Compound  Symmetry  Case  experiment  Method  Remark  Result
ordered Ga0.2Al0.8P0.2Sb0.8  R3m  (11-20) slab, 4.3 Å film  -  PBEsol  -  calculated smallest direct gap 1.537 eV
1T-VTe2  -  two-dimensional (2D) nanosheet, 2 layers  -  LDA  -  net moment 0.00 μB per atom
NaCl-type CsF  -  (110) slab, 8.5 Å film  -  PBE+D3  -  surface energy 0.44 J/m²
Hg2SSe  P3m1  -  -  PET-OMAD-S (machine-learned potential)  -  elastic constant C44 11.94 GPa; Poisson's ratio (Hill average) 0.382; longitudinal speed of sound in a polycrystal 3.020 km/s; transverse speed of sound in a polycrystal 1.318 km/s; elastic Debye temperature 147.6 K
ordered Sn0.25Si0.25Ge0.5  Pm  -  -  PBE+rVV10L  -  density of states within about 0.4 eV of the Fermi level 0.074 states/eV per atom
HfO2  P42/nmc  (100) slab, 19.5 Å film  -  r2SCAN  -  ionization potential 5.91 eV
Nb2BP  P63/mmc  (11-20) slab, 8.4 Å film  -  PBE  -  work function 4.05 eV
ordered WS0.5Se1.5  C2/m  two-dimensional (2D) nanosheet, 1 layer  -  LDA  doubtful  ionization potential 5.30 eV
ordered ScAl0.5In0.5Si2O7  C2  -  -  PBE  -  calculated band gap 3.92 eV
LiAg  -  (110) film, about 11 Å thick  -  PBEsol  -  lattice constant a 3.141 Å; lattice constant b 4.442 Å; mean distance to the nearest neighbour 2.660 Å; height between the outermost atoms 9.124 Å
Sc2O3  P-3m1  (10-11) surface, 10.3 Å film  -  PBEsol  -  electron affinity 1.83 eV
cubic InN  -  (110) slab, 5.3 Å film  bulk InN (zincblende, F-43m): band gap 0.61 eV (direct)  PBE  -  calculated band gap 0.64 eV
TiPtSi  Pnma  As substituting for Si, 25% As  -  PBEsol  doubtful  net spin moment of the cell 0.199 μB; largest spin moment on one atom 0.040 μB
MgO  -  slab cut parallel to the (110) plane, about 10 Å thick, with Zn for the outermost Mg  -  r2SCAN  -  ionization potential 5.84 eV
LaB12  Fm-3m  -  -  PBE  -  energy of formation -0.18 eV per atom
VMoH  Cm  (010) slab, 7.9 Å film  -  PBEsol  -  work function 4.07 eV